Calculated properties

Calculations on *C2H2 + *O → *CHC + *OH on Ni(111) with optB88-vdW//rev-vdW-DF2 (remark: the same calculation in rev-vdW-DF2 missed its lab check) yield a reaction barrier referenced to the separately adsorbed reactants of 1.61 eV.
Calculations on the H2O2-induced oxidation in water of the Ge–Si linkage in a GeH(SiH3)F–SiH3 cluster representing SiGe (extra explicit H2O: 3, etchant: 1 mol/L, reaction type: multistep oxidation) with B3LYP-D4/C-PCM (remark: this method missed its lab check; ωB97M-V's barriers for Ge and SiGe are far above those from measured etch rates) yield a rise in G at 25 °C evaluated between the same two points as the ωB97M-V barrier of 98.2 kJ mol⁻¹.
With r2SCAN meta-GGA, we obtain for a Ga atom (bonded to 4 O; 3.21 Å from the defect) at interstitial H (charge +1; as a hydroxyl; nearest metals Ga at 2.4 Å, Zn at 2.5 Å, Ga at 2.9 Å, In at 3.0 Å and In at 3.0 Å) in a-InGaZnO (In:Ga:Zn = 1:3:2) (remark: not checked against measurements; a learned potential made the glass; without the cell's charged background, about 0.2 eV higher per unit of positive charge; with the core hole its sign may differ) a ΔEB(Ga 1s, initial state) with respect to the pristine-film Ga average of 0.06 eV and a ΔEB(Ga 1s, initial state) with respect to the same site in the defect-free cell of 0.03 eV.
With HSE06 hybrid DFT, we obtain for N_O in a-InGaZnO4 (local environment of the original O: three In–O bonds (2.06, 2.21, 2.24 Å), one Zn–O bond (2.16 Å)) (remark: a learned potential made the glass; not checked against measurements, and a related check on crystals missed; one site in one model; includes a lasting rearrangement of the glass) a ΔE_rxn of O vacancy filling (½N2 reference, charge 0 → -1, EF = EC, negative when favored) of 0.61 eV and a ΔE_rxn of O vacancy filling (½N2 reference, charge +2 → -1, EF = EC, negative when favored) of -0.42 eV.
Calculations on a near-interface Si dangling bond backed by three N, Si3N4 on the polar faces of GaN (1.0 Å into the amorphous Si3N4 from interface 2, the N face, (000-1), of GaN against Si3N4, total charge 0, reaction: Si• + H2O → Si-OH + H) with r2SCAN meta-GGA (remark: one path at one site in one model; the released atom ends up bonded, not free; not checked against measurements) yield an energy change from the isolated neutral dangling bond and gaseous H2O to the initial state of 0.51 eV and an energy at the top of the minimum-energy path relative to the unreacted neutral dangling bond and isolated H2O of 0.68 eV.
With transition-state theory on optB88-vdW//r2SCAN+rVV10, we obtain for the reaction WCl5 → WCl4* + Cl* on bare (111) face of copper (surface cell area 0.88 nm², p = 10 Pa) (remark: r2SCAN+rVV10 missed its lab check on sticking probabilities; the product can fall back, so it assumes a further step that takes 1 s) a log10 of the net turnover frequency in s⁻¹ at 150 °C, neglecting competing reactions of 2.8, a log10 of the net turnover frequency in s⁻¹ at 250 °C, neglecting competing reactions of 2.3, a log10 of the net turnover frequency in s⁻¹ at 350 °C, neglecting competing reactions of 1.9 and a log10 of the net turnover frequency in s⁻¹ at 450 °C, neglecting competing reactions of 0.8.
With r2SCAN meta-GGA, we obtain for Zn on Ti's site next to a vacancy of Ti in C54 TiSi2 (Fddd) (in the lowest form on its migration path) (remark: not checked against measurements) a minimum principal component of the elastic dipole tensor (positive = expansive) of -7.4 eV, an intermediate principal elastic dipole component (sign convention: positive = expansive) of 0.3 eV and a largest eigenvalue of the defect force-dipole tensor (positive when the defect expands the lattice) of 2.8 eV.
With r2SCAN meta-GGA, we obtain for an O atom (bonded to 2 In and 2 Zn; 3.23 Å from the defect) at an O vacancy holding one H (charge +1; as H on metal; the missing O was bonded to 2 In and 1 Zn; nearest metals In at 2.1 Å, In at 2.1 Å, Zn at 2.2 Å, In at 3.2 Å and Zn at 3.2 Å) in amorphous In-Ga-Zn oxide (In:Ga:Zn = 5:1:3) (remark: such values missed their lab check; a learned potential made the glass) a ¹⁷O quadrupole coupling C_Q (eQV_zz/h) of 5.36 MHz and a quadrupolar asymmetry parameter ηQ of 0.13.
With r2SCAN + one-dimensional multiphonon theory with HSE06 coupling, we obtain for an Ir interstitial in m-hafnium dioxide (overall spin moment 0 μB when the defect charge is +3, 1 μB when it is +2) (remark: a lower electronic state was found; from an extrapolated curve; other routes probably dominate; such values missed their lab check badly, and real capture can be far faster) a direct MPE electron capture cross section at 300 K (initial charge +3) of 5.9e-20 cm².
Calculations on oxygen vacancy near the a-HfO2/a-In2O3 interface (0.0 Å into the amorphous HfO2 from interface 1, total charge +2, reaction: H in the O vacancy + H on a nearby anion → the vacancy + H2) with r2SCAN + harmonic transition-state theory (remark: one path at one site in one model; an end point may not be fully relaxed; may include a change elsewhere in the stack; only H's modes are counted; no tunnelling; not checked against measurements) yield a H/D KIE for the reverse step at 125 °C of 2.2 and a H/D KIE for the reverse step at 400 °C of 2.0.
Calculations on HF adsorbed on chlorinated α-Al2O3(0001), with 5.1 terminal Cl and 5.1 bridging OH per nm² (molecular adsorption, coverage 0.73 nm⁻²) with RPBE-D3//r2SCAN+rVV10 (remark: not checked against measurements) yield a ΔE_ads (negative means binding) of -0.33 eV.
Calculations on a C atom (bonded to 3 C and Mg; one of 2 alike) of intact adsorbed Mg(EtCp)2 on SiO2(101) (α-cristobalite, single SiOH: 4.9 nm⁻²) (0.61 nm⁻² coverage) with HSE06 ΔSCF on r2SCAN+rVV10 geometries (remark: not checked against measurements) yield a core-level C 1s binding-energy shift (relative to C bonded to 3 C and Mg in gaseous Mg(EtCp)2) of -0.97 eV.
With r2SCAN+rVV10, we obtain for (O2)_Se defect in isolated 1L 1T-ZrSe2 (remark: depends on the cell's size; the same atoms are lower as another defect; not checked against measurements) an E_form (neutral, O2(g) and Se(s) reservoirs) of -4.49 eV.
Calculations on the reaction CH3C(C)CHC(C)CH2* → CH3C(C)CHC(C)CH* + H* on Ru(0001) with harmonic transition-state theory on r2SCAN+rVV10//rev-vdW-DF2 (remark: the same calculation in rev-vdW-DF2 missed its lab check on barriers) yield a log10 of the rate constant of the forward reaction in s⁻¹ at 200 °C of 6.5, a log10 of the rate constant of the forward reaction in s⁻¹ at 300 °C of 7.7, a log10 of the rate constant of the forward reaction in s⁻¹ at 400 °C of 8.5 and a log₁₀(k_−1/s⁻¹), reverse step, per site with θ = 1 for each reacting adsorbate, T = 300 °C of 8.2.
With r2SCAN molecular dynamics, we obtain for the recoil ejection of GeH from the surface of H/Si0.5Ge0.5(100)-(2×1) at a coverage of 1 H per dimer atom (kick along the outward normal to the group GeH as a whole, which has 1 Ge-Ge and 2 Ge-Si bonds to the surface and whose Ge lies 1.46 Å below the highest atom, 1.22 nm² cell at 0 K, one trajectory after a recoil of 9.53 eV) a magnetic moment summed over the atomic spheres of the GeH at 112.58 fs of 0.00 Bohr magnetons, a magnetic moment summed over the atomic spheres of the GeH at 140.42 fs of 0.23 Bohr magnetons and a magnetic moment summed over the atomic spheres of the GeH at 174.02 fs of 0.28 Bohr magnetons.
With r2SCAN meta-GGA, we obtain for an O atom (bonded to 2 In and 1 Ga; 3.12 Å from the defect) at interstitial H (charge +1; as a hydroxyl; nearest metals In at 2.8 Å, Ga at 2.9 Å, In at 2.9 Å, In at 3.1 Å and In at 3.1 Å) in In-Ga-O in the amorphous phase (In:Ga at. ratio 3:1) (remark: not checked against measurements; a learned potential made the glass; includes a lasting rearrangement of the glass; without the cell's charged background, about 0.2 eV higher per unit of positive charge; with the core hole its sign may differ) a ΔEB(O 1s, initial state) with respect to the pristine-film O average of 0.08 eV and a ΔEB(O 1s, initial state) with respect to the same site in the defect-free cell of -0.13 eV.
Calculations on polar orthorhombic (Pca21) Hf0.5Zr0.5O2 ((001) film with εxx = εyy = -3% in the film plane, one Hf16Zr16O64 SQS supercell, all polar units switched together via the tetragonal phase) with DFT-LDA (remark: the same calculation in r2SCAN+rVV10 missed its lab check; real films switch at far lower fields) yield a theoretical intrinsic coercivity from the steepest slope of the polarization-reversal path, forward of 15.4 MV/cm and a backward intrinsic coercive field (maximum-slope estimate from the switching path) of 15.4 MV/cm.
With rev-vdW-DF2//r2SCAN+rVV10, we obtain for the reaction Zr* + F* + Si(CH3)3(OCH3)(g) → Zr(OCH3)* + SiF(CH3)3(g) at a top Zr atom (originally bonded to 6 F) on (100) crystal plane of beta-phase ZrF4, as a surface (1.54 nm² surface cell) (remark: not checked against measurements) a reaction energy of ligand uptake of -0.58 eV.
Calculations on the gas-phase reaction WO(NMe2)4 → WO(NMe2)3 + NMe2 with PBE0-D3(BJ) (remark: not checked against measurements) yield a reaction enthalpy for bond cleavage at 298 K of 203.0 kJ mol⁻¹ and an entropy of reaction, ΔS_rxn (T = 298 K, P = 1 bar) of 206 J/(mol K).
Calculations on gaseous SbClBr⁻ (triplet, anion of: bromochloroantimony) with PBE0-D3(BJ)//ωB97X-D3(BJ) (remark: a ground state's spin is unsure) yield an Eel(S = 0) − Eel(S = 1) of 0.06 eV.
With r2SCAN-D4//ωB97X-D3(BJ), we obtain for the gas-phase dissociative ionization e⁻ + TiCl3(OSiH3) → TiCl2(OSiH3) + Cl⁺ + 2 e⁻ (remark: not checked against measurements) a 0 K thermochemical threshold energy of 17.30 eV.
With PBE0-D3(BJ), we obtain for the gas-phase reaction [GaMe2(OAc)]2 → 2 GaMe2(OAc) (remark: not checked against measurements) a ΔH_diss(298 K) of 76.7 kJ mol⁻¹ and an entropy of reaction, ΔS_rxn (T = 298 K, P = 1 bar) of 196 J/(mol K).
Calculations on SiFI2 adsorbed on Si-terminated NbSi2(10-12) with rev-vdW-DF2 (remark: some starts fell apart, so it may be short-lived) yield a q_Bader(ads) of -0.43 e, a change in work function due to adsorption of one adsorbate per 1.53 nm² of 0.12 eV and a largest harmonic frequency of the adsorbed species of 797 1/cm.
Calculations on the reaction O-H* + Ru(tmm)(CO)3 → O-Ru(CO)3(tmm·H)* (Ru(tmm)(CO)3 = tricarbonyl(trimethylenemethane)ruthenium) at a full inhibitor layer of trimethoxy(propyl)silane (bound by Si(nPr)(OMe)3 + H* → SiC5H13O2* + CH4O; 1.6 per nm²) on amorphous Ta2O5 with 4.7×10¹⁴ OH/cm² (1.27 nm² supercell) with ωB97M-V//r2SCAN+rVV10 (remark: not checked against measurements; one patch of a glass that a learned potential made; the slab has a lower form) yield an adsorbed-product state energy with respect to the isolated reactants of -0.83 eV.